Calculated properties

Calculations on Mn at the Σ19 (331) symmetric tilt grain boundary about [1-10] in fcc Cu (substituting for Cu, 0.9 solute atoms per nm²) with DFT-LDA yield a magnetic moment of the Mn solute of 3.52 μ_B. With DD-PBE0 on HSE06 geometries, we obtain for a complex of B at the C position and Al at the Si position (B_{C}–Al_{Si}) in 4H-silicon carbide (4H polytype, charge +1, spin 1/2, on the hexagonal site of Si and the quasi-cubic site of C, about Cs symmetry, nucleus: Si with 3 C at 1.87 to 1.90 Å and 1 B at 1.93 Å, 1.93 Å from the atom with the most spin) (remark: this charge is never the stable one; probably depends on the cell's size; the isotropic part lacks core polarization) an isotropic hyperfine interaction with the ²⁹Si nucleus of 10.3 MHz and a silicon-29 dipolar hyperfine coupling constant (A∥ − A_iso)/2 of 0.43 MHz. With r2SCAN+rVV10 on rescaled r2SCAN geometries, we obtain for an interstitial Cl atom (Cl_{i}) in cubic RuTi in Pm-3m, No. 221 (most stable site, Cl next to 2 Ru and 4 Ti, Cl taken from HCl with release of H2) (remark: not checked against measurements) a solution energy without ZPE correction of 5.97 eV and an E_sol incl. r2SCAN ZPE of 5.99 eV. With PBEsol (partly with r2SCAN force constants) + T-matrix and Boltzmann transport, we obtain for Pd at the Ga position (Pd_{Ga}) in β-gallium(III) oxide in C2/m, No. 12 (octahedral Ga site, charge +1, no free-carrier scattering, 1e20 defects/cm³, 300 K, relaxation-time approximation) (remark: the same calculation in r2SCAN missed its lab check on dopants that give free carriers; the defect's scattering is probably a little low) a vibrational frequency below which modes carry 50% of the phonon heat flux of 2.2 THz and a phonon mean free path Λ corresponding to a normalized cumulative thermal conductivity of 50% of 76 nm. Calculations on a complex of Si at the Al position and Ca at the Al position (Si_{Al}–Ca_{Al}) in sapphire (aluminum oxide) (in its lowest form at each charge) with HSE (remark: not checked against measurements) yield a relaxation volume in charge state 0 of 8.6 Å^3, a formation energy sensitivity to equibiaxial tensile strain in the (001) plane for the defect with charge 0, ∂E_form/∂ε of -280 meV/% and a dE_f/dε (uniaxial stress ∥ [100], tensile ε > 0, q = 0) of -98 meV/%. With HSE06 on r2SCAN geometries, we obtain for a Ga atom (bonded to 5 O; 3.97 Å from the defect) at an O vacancy (charge +2; the missing O was bonded to 3 Ga; nearest metals Ga at 1.9 Å, Ga at 2.6 Å, Ga at 2.8 Å, Ga at 3.0 Å and Ga at 3.0 Å) in amorphous Ga-Zn oxide (Ga:Zn = 5:1) (remark: such values missed their lab check; a learned potential made the glass; includes a lasting rearrangement of the glass) a quadrupole interaction constant C_Q of the ⁷¹Ga nucleus of -16.3 MHz. With rev-vdW-DF2//r2SCAN+rVV10, we obtain for the reaction B(C2H5)3(g) → B(C2H5)2* + C2H5* (dissociative adsorption; B(C2H5)2 goes to the N atom and C2H5 to the Ga atom) at two top atoms that face each other across a trough (bare Ga and bare N) on clean GaN(10-10) (1.32 nm² cell) (remark: not checked against measurements) an E_ads of the unreacted molecule (negative = bound) of -1.42 eV and an E_rxn (product vs. separated reactants) of -1.62 eV. Calculations on the Mn-O pair (Mn on Al's site and interstitial O) in Al in Fm-3m (108-site supercell, 3.41 Å apart, sharing 2 host neighbours, O beside 4 Al) with RPBE on rescaled r2SCAN geometries (remark: not checked against measurements; may not be converged with the k-mesh) yield a binding energy of the complex (positive if association is favoured) of -0.016 eV. With ωB97M-V with measured sublimation enthalpies and rev-vdW-DF2's formation energy of the solid, we obtain for the reaction TiCpCl3(g) + 7/4 Si2H6(g) → TiSi2(s) + 3/2 SiCl2(g) + 5/2 C2H2(g) + 21/4 H2(g) (remark: this method missed its lab check) a ΔH_rxn(298 K) of 6.16 eV. Calculations on an S atom (in O2S; bonded to 2 O) of reacted SO2 (inserted into a surface Si-Si bond) on OH/H-terminated Si(100)-(2×1) (one of each per dimer, all OH on the same side of the dimer row) (coverage 0.85 per nm²) with r2SCAN ΔSCF on r2SCAN+rVV10 geometries (remark: not checked against measurements; the surface is metastable, as it has a lower form; other products may be lower) yield a S 2p3/2 binding-energy shift excluding final-state relaxation, relative to S coordinated to 2 O in gaseous SO2 of -2.32 eV. Calculations on the reaction CH3CH2OH* → CH3CHOH* + H* on Ru(0001) precovered with 1.9 (Cp) per nm² (1.59 nm² cell) with rev-vdW-DF2 (remark: this method missed its lab check on clean surfaces' barriers) yield an Ea from the adsorbed reactant of 0.71 eV and a reverse activation barrier from the separately adsorbed products of 0.83 eV. With a mean-field microkinetic model on r2SCAN+rVV10//rev-vdW-DF2 (worse than guessing on published processes), we obtain for thermal atomic layer deposition of Mo on the (321) face of molybdenum from bis(η6-ethylbenzene)molybdenum(0) and then H2O (doses: 10 Pa for 2 s then 100 Pa for 10 s, with 5 s purges, PhEt: ethylbenzene) (remark: this model missed its lab check; every site acts as a step edge in the model; the precursor already loosens a ligand as it lands; the model has no sink for the precursor's carbon, so any that stays limits growth; no sign that the precursor is stable; saturation is unsure, as dense layers rebuild the surface) a top of the ALD temperature window over a 50 to 400 °C sweep of 400 °C. Calculations on the gas-phase dissociative electron attachment e⁻ + AsMe2(SiMe3) → AsMe(SiMe3) + CH3⁻ with r2SCAN-D4//ωB97X-D3(BJ) (remark: not checked against measurements) yield a reaction threshold energy from thermochemistry at 0 K of 2.58 eV. With HSE06 on r2SCAN geometries, we obtain for a Ga atom (neighbours O at 1.87, 1.89, 1.90 and 1.93 Å; H at 1.86 Å; nearest metal In at 3.12 Å; 1.86 Å from the defect) at an O vacancy holding one H (charge -1; as H on metal; the missing O was bonded to 2 In and 1 Ga; nearest metals Ga at 1.9 Å, In at 2.1 Å, In at 2.3 Å, In at 3.2 Å and Ga at 3.3 Å) in amorphous ternary oxide containing indium and gallium in a mole ratio of 2 to 1 (remark: such values missed their lab check; a learned potential made the glass; metals trap two of the electrons, and in HSE06 such forms are almost never as stable as charge +1; the sign means little, as η is near 1) a quadrupole interaction constant C_Q of the ⁷¹Ga nucleus of 10.2 MHz and a quadrupole asymmetry parameter η of 0.98. With r²SCAN, we obtain for W substituting for Ru at the Σ5 (210)[001] symmetric tilt grain boundary in CsCl-type RuAl (one solute atom per 1.19 nm²) (remark: not checked against measurements; the host has moments that may be an artifact) a Rice-Wang ΔW_sep per solute, most favorable free-surface site on either side of the fracture (< 0 embrittling) of -0.42 eV, a solute-induced change in work of separation, with the solute at its most stable site on either fracture surface of -0.06 J/m² and a surface binding energy of the solute with respect to a substitutional site in bulk RuAl, most stable site on either fracture surface, negative for binding of -2.26 eV. Calculations on a complex of Zr at the Si position and S at the O position (Zr_{Si}–S_{O}) in low quartz (silicon dioxide) (charge +3, spin 1/2, about C1 symmetry, nucleus: O with 1 S at 1.58 Å and 1 Si at 1.74 Å, 1.58 Å from the atom with the most spin) with r2SCAN on HSE06 geometries yield a ¹⁷O quadrupole coupling constant of -9.61 MHz and a Voronoi spin population of the atom of 0.174 electrons. Calculations on the etch reaction CaF2(s) + HI(g) → CaFI(g) + HF(g) of bulk solid CaF2 in Fm-3m with ωB97M-V//r2SCAN+rVV10 (remark: only r2SCAN+rVV10 has a lab check's verdict) yield an overall reaction energy per atom removed of 4.16 eV. Calculations on GaAs (F-43m) with 6.25% of the As atoms replaced by P (1.4×10²¹ cm⁻³) (periodic array of neutral dopants, at the undoped r2SCAN lattice, no spin-orbit coupling) with LAK on r2SCAN geometries (remark: not checked against measurements) yield a conduction electron group velocity as a fraction of the undoped band's at the filling level for one electron per dopant atom, corrected for folding by the dopant superlattice of 0.99, an unfolded conduction-band spectral weight at the Fermi level expected for one electron per dopant of 99 %, a P character of the CB (at EF for 1 e⁻ per dopant) of 3.0 % and a projection of the pristine host conduction band onto the atom the dopant replaces, at the Fermi energy assuming one electron per dopant of 2.4 %. With rev-vdW-DF2 on r2SCAN+rVV10 geometries, we obtain for single V atom on freestanding 1T-ZrS2 monolayer with two S vacancies at nearest sites on opposite faces (remark: not checked against measurements; the empty opening is metastable; assumes that the spin changes freely) a permeation barrier across the sheet, referenced to the landing site of 1.41 eV. Calculations on Si-C scission of SiF3-C2H5 by undissociated HF in water, modelling a low-k film before or after plasma exposure (3 further explicit waters, etchant at 1 mol/L, associative path) with LC-ωPBE-D3(BJ)/SMD//B3LYP-D4 (remark: this method missed its lab check) yield a Gibbs free energy of the reactant complex relative to the separated reactants at 25 °C of 31.6 kJ mol⁻¹, a ΔG‡(TS1) vs. separated reactants (Si–F formation + H transfer, 25 °C) of 41.2 kJ mol⁻¹, a Gibbs free energy of the intermediate (adduct) relative to the separated reactants at 25 °C of 26.8 kJ mol⁻¹, a Gibbs energy of the second transition state relative to the separated reactants (Si-O forms, Si-C breaks and 2 H transfers, 25 °C) of 136.7 kJ/mol and a Gibbs free energy of the product complex relative to the separated reactants at 25 °C of -68.9 kJ mol⁻¹. With RPBE, we obtain for one adsorbed Na atom on an Rh(110) substrate (remark: the same calculation in r2SCAN+rVV10 missed its lab check on metal adatoms) an E_ads (vs. isolated atom, negative = bound) of -2.117 eV. Calculations on SiN(C(CH3)(NCH(CH3)2))(CH(CH3)2) adsorbed on Ni/Si-terminated NiSi(010) (axes b < a < c) with r2SCAN+rVV10//rev-vdW-DF2 (remark: the same calculation in rev-vdW-DF2 missed its lab check; the surface itself rearranges) yield an E_f (vs. CH4(g), NH3(g), SiH4(g), H2(g)) of 4.89 eV. With r2SCAN+rVV10, we obtain for the band of the bend of CH bonded to two C and two Ta (mixed with the C-C stretch of CH bonded to two C and Ta; the 5th highest in wavenumber of 9 such; 2 modes per cell) at the reacting site after the step RuCp2 → Ru(C5H5)* + C5H5* on bare (110)-oriented Ta (1.2 nm² cell) (remark: such values missed their lab check in r2SCAN+rVV10; the product may have lower forms) a lowest harmonic normal-mode frequency within the band of 956 1/cm and an ω_harm (highest mode of the band) of 960 1/cm. With DD-PBE0 on HSE06 geometries, we obtain for a complex of W at the Hf position and C at the O position (W_{Hf}–C_{O}) in monoclinic hafnia (charge -2, spin 1, on the O site with 4 Hf at a mean 2.20 Å, about C1 symmetry, nucleus: Hf with 6 O at 2.08 to 2.27 Å and 1 C at 2.16 Å, 3.26 Å from the atom with the most spin) a Voronoi spin population of the atom of 0.024 electrons. With r²SCAN, we obtain for an interstitial N atom (N_{i}) in sphalerite (zinc sulphide) (in the lowest form on its migration path) (remark: a rival form or path lies close; not checked against measurements) a lowest principal value of the elastic dipole tensor for q = -1, EF = E_VBM (positive = expansive) of 2.3 eV, an intermediate principal value of the elastic dipole tensor (positive = expansive) for charge state -1, Fermi level at the VBM of 4.9 eV and a maximum eigenvalue of the elastic dipole tensor Pij for q = -1 and EF = E_VBM (positive = expansive) of 9.5 eV. Calculations on an O atom (bonded to 2 In and 1 Ga; 3.01 Å from the defect) at an O vacancy holding one H (charge +1; as H on metal; the missing O was bonded to 2 In and 2 Zn; nearest metals Zn at 1.9 Å, Zn at 1.9 Å, In at 2.1 Å, In at 2.5 Å and Zn at 3.7 Å) in non-crystalline In–Ga–Zn oxide with [In]:[Ga]:[Zn] = 3:1:1 with LAK on r2SCAN geometries (remark: such values missed their lab check; a learned potential made the glass) yield a C_Q (e²qQ/h) of ¹⁷O of 4.51 MHz. With binary-encounter-Bethe (BEB) theory on G0W0 levels//ωB97X-D3(BJ), we obtain for gaseous Rh(O)H (name: hydridooxorhodium) (remark: not checked against measurements) a Maxwellian electron-impact ionization rate coefficient at Te = 2 eV of 3e-16 m³/s, a Maxwellian electron-impact ionization rate coefficient at Te = 3 eV of 2.2e-15 m³/s, a Maxwellian electron-impact ionization rate coefficient at Te = 5 eV of 1.3e-14 m³/s and a Maxwellian electron-impact ionization rate coefficient at Te = 10 eV of 6.1e-14 m³/s. With HSE, we obtain for C on Si's site next to C on Si's site in beta-Si3N4 in P63/m (net spin 0 μB at charge 0 and 1 μB at charge -1, in a metastable form at charge 0) (remark: one charge is never the lowest (negative U); the pair isn't bound at some charges; such values missed their lab check) a full width at half maximum of the emission band at 0 K for electron capture at charge 0 of 0.63 eV and a FWHM at 0 K of the luminescence from hole capture by a centre of charge -1 of 0.69 eV. With r2SCAN+rVV10, we obtain for the reaction Ga(CH3)3(g) → Ga(CH3)2* + CH3* (dissociative adsorption; Ga(CH3)2 goes to the N atom and CH3 to the B atom) at two bonded surface atoms (bare B and bare N) on clean (10-10)-oriented GaN surface (1.32 nm² cell) (remark: this method missed its lab check on barriers) an activation barrier relative to the adsorbed state of 0.87 eV, an ETS relative to separated reactants of -0.58 eV and a reverse barrier height Eb,rev of 0.63 eV. With HSE06-D3(BJ)//r2SCAN+rVV10, we obtain for a neutral Ga atom on Si's site in clean Si(001)-2×1, calculated in a cell of four dimers (1.18 nm² cell) (remark: r2SCAN+rVV10 missed its lab check; includes a rearrangement of the surface; may include the trapping of the dopant's carrier) a ΔE(9→2), negative when favorable of -0.72 eV. Calculations on the reaction Ta(CH3O)5* + H* → Ta(CH3O)4* + CH3OH* on N-terminated ε-TaN(10-11) with r2SCAN+rVV10//rev-vdW-DF2 (remark: the same calculation in rev-vdW-DF2 missed its lab check; the saddle is only one stage's, and another may be higher; DFT didn't follow the whole path) yield an energy barrier measured from the isolated adsorbed reactants of 2.26 eV. With binary-encounter-Bethe (BEB) theory on G0W0 levels//ωB97X-D3(BJ), we obtain for gaseous IrCl2 (name: iridium dichloride) (remark: not checked against measurements) an electron-impact TICS at 10 eV of 0.00678 Å², an electron-impact TICS at 12 eV of 0.353 Å², an electron-impact TICS at 15 eV of 2.07 Å², an electron-impact TICS at 20 eV of 5.22 Å², an electron-impact TICS at 30 eV of 9.18 Å² and an electron-impact TICS at 50 eV of 12.2 Å².